MgPtSc2O6 [No. 148], temperature: 600 K / r2SCAN meta-GGA / Λ_median of heat-carrying phonons 20 nm / v_median of heat-carrying phonons 3.4 km s⁻¹ / median heat-carrier lifetime 5.6 ps